Computed values

trigonal KLi₂AcBi₂(11-20) (P-3m1), 4.9 Å film by HSE06 => IP 3.61 eV
RhGeO4 (Cmmm) by SevenNet-l3i5 (machine-learned potential) => V/N 10.4 Å³ per atom